Calculated properties

We ran r2SCAN+rVV10 on orthorhombic Ca₄SbSe₃ (Immm, no. 71) and found that its calculated density is 3.94 g cm⁻³, its signed distance to the hull of all other phases (positive above) is 100 meV/atom and its cohesive energy per atom is 4.39 eV/atom. We ran the study of doping limits (r2SCAN, against HSE06's band edges) on monoclinic In₂SnO₅ (C2/c, no. 15) and found that its n-type doping limit (E_CBM − E_F) is -1.05 eV and its VBM-referenced Fermi energy at the hole-doping limit is 2.29 eV. When monoclinic CaPbMgWO₆ (P2₁, no. 4) is calculated with r2SCAN+rVV10, the net magnetic moment μ is 0.0 Bohr magnetons per atom. We ran the study of a defect (r2SCAN+rVV10, against HSE06's band edges) on the point defect Hᵢ in rhombohedral Sn₂SeI₂ (R3̄m, no. 166) and found that its defect formation energy E_f (E_F at midgap, most favorable chemical potentials) is 1.46 eV. When L21 Fe₂TiSn is calculated with r2SCAN, the net magnetic moment μ is 0.0 Bohr magnetons per atom. When tetragonal In₂₄GeBi₂₂Te (P4̄m2, no. 115) is calculated with r2SCAN+rVV10, the compression modulus is 39 GPa. When AgHg2GaS4 (I-42m) is calculated with r2SCAN, the compression modulus is 63 GPa. When tetragonal CaPdO₂ (P4/mmm, no. 123) is calculated with r2SCAN+rVV10, the compression modulus is 138 GPa. We ran diffusion Monte Carlo on cohesion (with LDA's fixed nodes) on CaC2-type BaO₂ and found that its cohesive energy E_coh from diffusion quantum Monte Carlo is 4.51 eV/atom. When interstitial H in TaMo7Ge4Si12 (I4/mmm) is calculated with r2SCAN, the binding energy of a single interstitial H atom is -0.86 eV, the excess volume of the cell with one added H atom over the pristine cell is 2.9 Å^3 and the ΔM_tot of the cell on adding one H atom is 0.00 μ_B. We ran r2SCAN on the (170) surface of NbWB (Cmcm) and found that its surface formation energy is 3.6 J m-2. We ran r2SCAN on AgScInO3(OH) (P21/m) and found that its net magnetic moment μ is 0.0 Bohr magnetons per atom. We ran r2SCAN on the triclinic NiV₃O₉(011̄) surface (P1̄, no. 2) and found that its H₂O adsorption energy at a metal or metalloid cation site is -1.14 eV, its NH₃ adsorption energy at a metal or metalloid cation site is -1.52 eV and its ΔΔE_ads(H₂O − NH₃) at a metal/metalloid ion site is 0.38 eV. We ran r2SCAN+rVV10 on monoclinic CdIn₃₅Bi₃₅O (Pm, no. 6) and found that its modulus of rigidity (G) is 16 GPa and its elastic modulus is 42 GPa. When tetragonal Na₂CuAl₄Si₂ (I4/mmm, no. 139) is calculated with r2SCAN, the calculated density is 2.69 g cm⁻³, the signed distance to the hull of all other phases (positive above) is -6 meV/atom, the cohesive energy per atom is 3.48 eV/atom and the density of states at the Fermi level is 0.19 per eV per atom. When orthorhombic ordered Cs₂Ba₀.₅Ca₀.₅H₄ (Cmmm, no. 65) is calculated with r2SCAN, of the electrons alone, at long wavelengths, the refraction index is 1.726 and the n_max − n_min is 0.002. When tetragonal CsZr₈W₆₀Bi₈ (P4/mmm, no. 123) is calculated with r2SCAN+rVV10, the formation energy per atom is 0.0 eV/atom. When orthorhombic HfCu₆Ga₆ (Immm, no. 71) is calculated with r2SCAN, the calculated bandgap is 0.0 eV. We ran r2SCAN+rVV10 on orthorhombic CsAgZrTe₂S (Pnma, no. 62) and found that its net magnetic moment μ is 0.0 Bohr magnetons per atom. When rhombohedral LaPaO₄ (R3̄m, no. 166) is calculated with HSE06, the calculated minimum vertical gap between the valence and conduction bands is 5.19 eV. When tetragonal TlHo₂(AsO₄)₃ (I4₁/a, no. 88) is calculated with r2SCAN+rVV10, the compression modulus is 164 GPa. When tetragonal Fe₂Ni₂S (I4/m, no. 87) is calculated with r2SCAN, the compression modulus is 96 GPa. When Ba35PtO36 (Amm2) is calculated with r2SCAN, the calculated density is 6.30 g cm⁻³, the signed distance to the hull of all other phases (positive above) is 36 meV/atom and the cohesive energy per atom is 5.17 eV/atom. We ran r2SCAN on tetragonal La₂NiAg₂ (I4/mmm, no. 139) and found that its compression modulus is 66 GPa.